First-principles data

## monoclinic hafnia, pair made of In at the Hf position and Ca at the Hf position
r2SCAN results
remark: the host may rearrange around Ca_Hf–In_Hf(-1); the host may rearrange around Ca_Hf(0)
complex binding energy (positive if bound) for (Ca_Hf–In_Hf)¹⁻ formed from Ca_Hf⁰ + In_Hf¹⁻: 0.54 eV

## monoclinic zirconium dioxide, pair made of Y at the Zr position and Ga at the Zr position
HSE06 results
remark: the host may rearrange around Ga_Zr–Y_Zr(0); the host may rearrange around Ga_Zr(+2); the host may rearrange around Y_Zr(+1)
complex binding energy (positive if bound) for Fermi level at the host's own trapped hole's level: 1.14 eV